When Li2TaNbO6 (Amm2) ((100) in-plane biaxial strain of -1.5%) is calculated with PBEsol, the volume is 13.6 Å³/atom.